Rb2CdPb (Cmcm)
functional: HSE06
calculated largest energy gap near the Fermi level: 0.445 eV
calculated electronic gap between occupied and empty levels: 0.445 eV

SrPtSb (P6̄m2, No. 187)
functional: MS-B86bl
remark: doubtful: it includes the strain energy of another functional's geometry
enthalpy of formation: -0.96 eV/atom

BiAlTe₃ (010) surface (P2₁/m, No. 11), 12.4-Å-thick slab
functional: PBEsol
E_vac − E_VBM: 5.14 eV

LiTl₂TiCl₆ (P3̄m1, No. 164)
functional: PET-OMat-S (machine-learned potential)
atomic volume: 27.0 Å³ per atom

WMoSSe₃ (P2/m, No. 10), isolated sheet, 2-layer slab
functional: optB86b-vdW
E_vac − E_VBM: 5.58 eV

VSe2 (P63/mmc)
functional: HSE06+D3(BJ)
maximum site-projected spin moment: 1.559 μB

Mg₄AgIn₅ (110) surface (P4/mmm, No. 123), 6.8-Å-thick slab
functional: r2SCAN+SOC
workfunction: 3.96 eV

Sr₂CuZn₂Sb₃ (P6₃/mmc, No. 194)
functional: r2SCANh
calculated electronic gap between occupied and empty levels: 0.116 eV

Ta₃MnRu₂ (P4/mmm, No. 123)
functional: HSE06
calculated band-gap energy: 0.00 eV

SrIr2CuGa4 (R-3m)
functional: r2SCAN
enthalpy of formation: -0.43 eV/atom

BaCo2P4 (I4/mmm), Fe substituting for Co, 1 in 8
functional: PBEsol
ΔE_sub: 0.11 eV

TiSn2S2Se4 (C2/m), sheet, 1 layer
functional: rVV10
workfunction: 5.94 eV